When cubic ZnSnBi2 (space group Fm-3m) is calculated with HSE06, the calculated Eg is 0.00 eV.

When trigonal HfSnSe2Te2 (space group P3m1) (constrained to the HfTiSe2Te2 lattice) is calculated with HSE06+D3(BJ), the calculated Eg is 0.00 eV.

We ran HSE06 on tetragonal Sr2GaO3Br (space group P4/nmm) (at 9 GPa) and found that its calculated Eg is 4.54 eV.

When tetragonal Sr2NbO4 (space group I4/mmm) is calculated with PBEsol+DMFT, the calculated Eg is 0.00 eV.

When hexagonal LaGa2 (space group P6/mmm) is calculated with MS2, the calculated Eg is 0.00 eV. In experiments on it, the band gap is 0 eV (a metal, no gap).

We ran rVV10 on rhombohedral La2SnBr2 (space group R-3m) and found that its calculated Eg is 0.17 eV.

When rock-salt yttrium(III) nitride (-1% [001] uniaxial strain) is calculated with PBEsol, the calculated Eg is 0.00 eV. Experiment gives unstrained YN (Fm-3m) a band gap of 1.5 eV.

When orthorhombic Fr3NaBrCl3 (space group Amm2) is calculated with DD-r2SCANH, the calculated Eg is 6.76 eV.

We ran HSE06 on orthorhombic TaMoRh8 (space group Cmmm) ((001) plane strained biaxially by +1%) and found that its calculated Eg is 0.00 eV.

We ran TM on Ti3AlC2 (space group P63/mmc) (+4.5% shear strain between [1-100] and [0001]) and found that its calculated Eg is 0.00 eV. In the lab, unstrained Ti3AlC2 (MAX phase, P63/mmc) shows a band gap of 0 eV (a metal, no gap).

When monoclinic Hg3AsCl2Br (space group Pm) is calculated with r2SCAN, the calculated Eg is 0.58 eV.

We ran mBEEF on MnSn2 (space group I4/mcm) (+1.2% biaxial strain in the (110) plane) and found that its calculated Eg is 0.00 eV.

When tetragonal elemental fluorine (space group I4/m) is calculated with DSH, the calculated Eg is 13.49 eV.

When rhombohedral VB3 (space group R-3m) (-1.6% [1-100] uniaxial strain) is calculated with PBEsol, the calculated Eg is 0.00 eV.

When InAlN2 (space group Pca21) (on the lattice of GaAlN2) is calculated with PBE0, the calculated Eg is 4.24 eV. In the lab, Al0.5In0.5N (alloy, wurtzite, P63mc) shows an optical gap of 2.56 eV (film, sputtered on sapphire, degenerate n-type 10^20-10^21 cm-3, Burstein-Moss shifted).

We ran PBEsol on tetragonal ScAg2O4 (space group I41/a) (+0.75% [001] uniaxial strain) and found that its calculated Eg is 0.00 eV.

When orthorhombic C2H6IBi (space group Pbca) is calculated with LMBJ, the calculated Eg is 3.34 eV.

When trigonal Ru4Cu5Al3 (space group P3m1) is calculated with SOGGA, the calculated Eg is 0.00 eV.

We ran HSE06 on trigonal AuIn2SnBi (space group P3m1) ((0001) plane strained biaxially by +1.5%) and found that its calculated Eg is 0.00 eV.

We ran PBEsol+U on monoclinic Mg2ZnHg3O6 (space group C2/m) and found that its calculated Eg is 1.66 eV.

We ran r2SCAN+rVV10 on Pb2ZnO2Cl2 (space group C2/m) and found that its calculated Eg is 2.89 eV.

We ran LDA on orthorhombic VFeCoNi (space group Pmmm) (constrained to the VFeCoAg lattice) (remark: doubtful) and found that its calculated Eg is 0.00 eV.

We ran PBEsol+D3(BJ) on trigonal In3AsSb2 (space group P-3m1) (ordered, space group P3m1, 33% unlike pairs) (remark: doubtful: a label or description may not fit the structure that was computed) and found that its calculated Eg is 0.00 eV.

We ran rSCAN on ScV2 (space group P6/mmm) (+3% biaxial strain in the (0001) plane, other dimensions held) and found that its calculated Eg is 0.00 eV.